According to DFT-PBEsol, the step along [1-10] on the (110) surface of MoSi2 (C11b structure, unreconstructed, one layer high, from the vicinal (3 3 -2) surface with terraces 11.7 Å wide, lowest-energy edge termination in PBEsol at midway chemical potentials, whose least coordinated atom is Si with 5 neighbours, with 1 more Si atom per period than the crystal and its terraces would have) (remark: such dipoles came out smaller than the few measured ones) has a step-edge dipole p_step per unit cell along the step (positive if the work function drops) of -0.113 D.

According to ωB97M-V/C-PCM//B3LYP-D4, the aqueous oxidation of the Si-Si bond of Si(OH)-Si at a corner of a ten-atom cage cut from silicon and capped with H, as on a (111) face (a cluster model of silicon) by H2O2 with HF (3 further explicit waters, etchant at 1 mol/L, its parts already together, multistep oxidation) (remark: this method missed its lab check) has a Gibbs energy of activation at 25 °C taken as the largest increase from the reactants or any preceding minimum of 106.0 kJ mol⁻¹ and a log10 of the reaction rate per bond in 1/s from the Eyring equation at 25 °C with the preassociated etchant complex at 1 M of -5.8.

According to DFT-r2SCAN, Fe on Ga's site in zinc-blende GaSb (F-43m) (charge -1, 4 unpaired electrons) has an off-center displacement of Fe of 0.01 Å.

At the LAK on r²SCAN geometries level, an O atom (bonded to 1 In and 2 Zn; 3.82 Å from the defect) at interstitial H (charge +1; as a hydroxyl; nearest metals In at 2.5 Å, In at 2.5 Å, In at 2.8 Å, In at 3.0 Å and In at 3.3 Å) in amorphous In-Ga-Zn oxide (In:Ga:Zn = 4:1:1) (remark: such values missed their lab check; a learned potential made the glass) shows a nuclear quadrupole coupling constant C_Q of ¹⁷O of 5.10 MHz.

According to r²SCAN+rVV10, the band of the Ga-F stretch of F bonded to Ga and W (mixed with the Zn-O stretch of OH bonded to two Zn; one mode per cell) at the reacting site before the step O-H* + O-WF5* → (O)2WF4* + HF (earlier: WF6 binds at O-H and loses F as HF) on amorphous InGaZnO4 slab bearing 6.9 OH per square nanometer of surface (supercell cross-section 1.2 nm²) (remark: one small patch, and a learned potential made the glass; less sure, as it couples to atoms that were held) has a contribution of the assigned motion to the band of 36 %.

According to ωB97X-D3(BJ), the reaction of Rh(hfac)(CO)2 with Al(CH3)2Cl in the gas phase to give RhCl(CO)2 and Al(hfac)(CH3)2 (hfac: hexafluoroacetylacetonate) has an interatomic distance R(Rh-Cl) of the newly created bond in the first product of 2.24 Å, a Mayer bond order of the first product's new rhodium–chlorine bond of 0.84, a Hirshfeld charge of Rh in the first product of 0.27 e, a newly formed Al–O bond distance in product 2 of 1.88 Å, a MBO of the newly formed Al–O bond in product 2 of 1.23 and a charge on the aluminum centre in the second product by Hirshfeld partitioning of 0.52 e.

At the DFT-r2SCAN level, nitrogen incorporated in place of oxygen in an amorphous In-Zn-O network (In-to-Zn ratio of 5 to 1) (on a threefold O site with In neighbors at 2.05, 2.09 and 2.09 Å in the pristine host, Fermi energy at the conduction band edge, with respect to ½N2 and ½O2) (remark: a learned potential made the glass; not checked against measurements, and a related check on crystals missed; a single hole may be bound too weakly; one site in one model; may include the glass's own relaxation) shows an E_f (q = 0) of 4.56 eV.

At the detailed balance with unit sticking on rev-vdW-DF2 level, P(CH3)3 adsorbed on Al/Cu-terminated η2-CuAl(001) (axes b < c < a) (remark: this method missed its lab check on binding energies) shows a log10 of the desorption rate constant in s⁻¹ at 200 °C of 2.6, a log10 of the desorption rate constant in s⁻¹ at 300 °C of 4.9 and a log10 of the desorption rate constant in s⁻¹ at 400 °C of 6.6.

According to rev-vdW-DF2, SiCl4 on CoSi(100) (Co/Si termination) precovered by N,N′-dimethylacetamidinate at 3.2 per nm² (1.56 nm² cell, Me-amd: N,N'-dimethylacetamidinate) (remark: this method missed its lab check on clean surfaces; the layer has a lower arrangement that the search missed) has a chemisorption or physisorption energy (negative if bound) of -0.47 eV.

According to r²SCAN on r²SCAN+rVV10 geometries, an Al atom (in C4H10AlO; bonded to C and O, and to 3 O of the surface) of reacted AlMe2(OiPr) (split into C4H10AlO (on Ga and O) and CH3 (on Ga)) on bare β-Ga2O3(010) (coverage 0.73 per nm²) (remark: the surface is metastable, as it has a lower form; other products may be lower) has a ground-state Bader charge of Al of 2.42 e, a q_Bader(Al) with the core hole (hole charge included) of 2.72 e and a number of electrons gained by the adsorbate on core-hole formation from Bader analysis, which overestimates the charge transfer of 0.31.

According to PBEsol on rescaled r²SCAN geometries, the Al-Cl complex formed by replacing two Mo atoms with one Al and one Cl in Mo (Im-3m, cubic) (108-site cell, d_pair = 4.15 Å, site-to-site distance 4.46 Å, 2 host neighbors in common) (remark: the same calculation in r2SCAN missed its lab check on indium's pairs in Cu and Ag; may not be converged with the k-mesh) has a pair binding energy (positive when binding is favorable) of 0.036 eV.

According to DFT-HSE06, N on O's site in monoclinic ZrO2 (P21/c) (on the O site with 3 Zr neighbours at a mean 2.09 Å, net spin 1 μB at charge +4 and 0 μB at charge +3, in a metastable form at charge +4) (remark: it has rearranged away from the named sites; one charge is never the lowest (negative U); the spin is unsure; such values missed their lab check) has a reorganization energy in charge state +4, from the optimized geometry of charge state +3 of 1.33 eV, an electron–phonon coupling strength (Huang–Rhys factor) in charge state +4, from the geometry of charge state +3 of 27, an effective phonon energy ħΩ in charge state +4, along the +4/+3 configuration coordinate of 45 meV, a reorganization energy in charge state +3, from the optimized geometry of charge state +4 of 1.31 eV, an electron–phonon coupling strength (Huang–Rhys factor) in charge state +3, from the geometry of charge state +4 of 27 and an effective phonon energy ħΩ in charge state +3, along the +4/+3 configuration coordinate of 42 meV.

At the DFT-r2SCAN level, a Zn atom (bonded to 4 O; 3.98 Å from the defect) at an O vacancy holding two H (charge 0; as two H on metals; the missing O was bonded to 2 Ga and 1 Zn; nearest metals Ga at 1.7 Å, Zn at 1.8 Å, Ga at 2.1 Å, Ga at 3.0 Å and Ga at 3.3 Å) in amorphous gallium zinc oxide with an atomic Ga:Zn ratio of 2:1 (remark: such values missed their lab check; a learned potential made the glass) shows a ⁶⁷Zn quadrupole coupling C_Q (eQV_zz/h) of 31.5 MHz and an asymmetry parameter η of the electric field gradient tensor of 0.43.

According to LAK on r²SCAN geometries, an O atom (bonded to 4 Zn; 2.70 Å from the defect) at interstitial H (charge -1; as H on metal; nearest metals Zn at 1.7 Å, Zn at 1.7 Å, Zn at 1.9 Å, Zn at 3.1 Å and Zn at 3.2 Å) in amorphous indium zinc oxide with an atomic In:Zn ratio of 1:5 (remark: such values missed their lab check; a learned potential made the glass; usually not the lowest form at this charge; the sign means little, as η is near 1) has a nuclear quadrupole coupling constant C_Q of ¹⁷O of 2.35 MHz.

At the DFT-r2SCAN level, diffusion of the pair of substitutional Sn and a vacancy on Si sites along the (131) twin boundary in C54 TiSi2 (with a the shortest axis and c the longest) (remark: not checked against measurements) shows a migration energy along [10-1] of 1.62 eV, an in-plane migration barrier perpendicular to [10-1] of 2.07 eV, a lowest-direction migration energy relative to bulk of 0.83 eV and a migration barrier in the easiest direction minus the bulk's, plus the segregation energy of -0.63 eV.

According to transition-state theory on HSE06-D3(BJ)//r²SCAN+rVV10, the reaction Cl* + H* → HCl(g) (recombinative desorption) at facing atoms of two dimer rows (Ge-Cl and Sn-H) on otherwise clean Ge(001)-(2×1) surface (periodic surface cell, 2.56 nm²) (remark: r2SCAN+rVV10 missed its lab check on barriers; the products lie above the transition state) has a common logarithm of the reaction rate constant over the barrier (s⁻¹) at T = 300 °C of 3.8, a common logarithm of the reaction rate constant over the barrier (s⁻¹) at T = 400 °C of 5.2 and a common logarithm of the reaction rate constant over the barrier (s⁻¹) at T = 500 °C of 6.2.

According to r²SCAN+rVV10, the reaction La-O + HCl → La-Cl + H-O of one molecule with one La-O bond in amorphous LaAlO3 network (one typical site with d(La–O) = 2.43 Å, CN(attacked La) = 8 O, CN(leaving O) = 4 La, ∠La–O–La = 103°, 105° and 110° to this bond) (remark: this method missed its lab check on reaction energies; a learned potential made the glass; other bonds change too; the search is unsure in glasses with a metal; the molecule falls apart with no barrier; the attacked bond doesn't fully break; includes a lasting rearrangement of the glass) has a reaction Gibbs energy at 25 °C and 1 bar partial pressure of each gas of 0.28 eV, a reaction Gibbs energy at 400 °C and 1 bar partial pressure of each gas of 0.90 eV and a reaction Gibbs energy at 900 °C and 1 bar partial pressure of each gas of 1.71 eV.

According to HISS, a •As≡Ga3 center near the interface of HfO2 on GaAs(110) (1.2 Å into the GaAs from interface 2, the lower (110) face of GaAs against HfO2, total charge 0, reaction: As• + H2O → As-OH + H) (remark: one path at one site in one model; the released atom ends up bonded, not free; an end point may not be fully relaxed; more than one step, with one saddle converged; not checked against measurements) has an ETS relative to neutral DB + H2O(g) of 1.78 eV.

According to BEEF-vdW on rescaled rev-vdW-DF2 geometries, N in-diffusion at θ-CuAl2(001) (Al termination) (9.6 nitrogen adatoms per square nanometer (7 per cell), all left on the surface but the most weakly bound, which moves from its best buried site no deeper than 2.15 Å to its best site 2.15 to 5 Å deep) (remark: not checked against measurements; the layer reconstructs the surface, and other reconstructions may be lower; a whole plane shifted sideways, so it may depend on the slab's size; metastable, as a structure with another adatom moved lies lower; the saddle leads to a state with another adatom moved; not the effective barrier, as the route passes a lower minimum that would trap the atom) has an energy of the saddle point relative to the starting site, without zero-point energy of 1.36 eV.

According to DD-PBE0 on HSE06 geometries, interstitial H paired with Mg substituting for Ga in zinc-blende GaP (F-43m, cubic) (charge -1, spin 1/2, about Cs symmetry, nucleus: Mg with 1 H at 2.13 Å and 4 P at 2.44 to 2.49 Å, part of the defect, 3.92 Å from the atom with the most spin) (remark: this charge is never the stable one) has a ²⁵Mg NQCC of 5.94 MHz and a Voronoi atomic spin population ρ of 0.033 electrons.

At the DFT-r2SCAN level, interstitial I in OsAl (Pm-3m, cubic) (lowest-energy site, I kicks out Al and occupies its site, I coordinated by 8 Os and 7 Al, host Al displaced off-lattice, I referenced to gas-phase I2) (remark: not checked against measurements; the lowest interstitial has a host atom off its site, which may take a high barrier to reach; the small cell strains the interstitial, raising its energy) shows a solution energy without ZPE correction of 10.42 eV and an E_sol (with ZPE) of 10.45 eV.

According to r²SCAN ΔSCF on HSE06 geometries, an O atom (bonded to 1 Zn at 1.94 Å and 3 In at 2.13 to 2.21 Å; 3.2 Å from the defect's centre; 3.0 Å into the amorphous InGaZnO4 from the interface) at an O vacancy with added N (charge -1; 0.1 Å into the amorphous InGaZnO4 from the interface) in a stack of amorphous Al2O3 on amorphous InGaZnO4 (remark: atoms' shifts narrowly missed their lab check; one small model of the interface; includes a wider rearrangement of the stack) has an EB − ⟨EB⟩ for O 1s (average taken inside the amorphous InGaZnO4 without the defect) of -0.44 eV.

At the B3LYP-D4/C-PCM level, the first activated complex in the rupture of the Ga-N bond of the GaN model cluster GaCl2(H2O)-NHGa(OH)2(H2O) by the F⁻ anion in aqueous medium (3 further explicit waters, etchant at 1 mol/L, a path on which the metal first binds the new group; at this point: Ga-F forms and 2 H transfers) shows a Ga(central)–N(leaving) bond length of 1.958 Å, a magnitude of the imaginary vibrational frequency of 114 1/cm, an incipient Ga–F bond length of 2.529 Å and an angle between the forming bond and the leaving-group bond of 78 degrees.

According to harmonic transition-state theory on optB88-vdW//rev-vdW-DF2, the reaction Ru(C2H5)Cp(CO)2* + O* → Ru(C2H4)Cp(CO)2* + OH* on Ru(0001) precovered with 7.5 O per nm² (cell cross-section 1.59 nm^2) (remark: the same calculation in rev-vdW-DF2 missed its lab check on clean surfaces' barriers; an adsorbed state may be short-lived; may be too fast, as any rise to the separated fragments isn't counted) has a log10(kf/s⁻¹) at 200 °C, per site at unit coverages of -4.9, a log10(kf/s⁻¹) at 300 °C, per site at unit coverages of -1.7 and a log10(kf/s⁻¹) at 400 °C, per site at unit coverages of 0.6.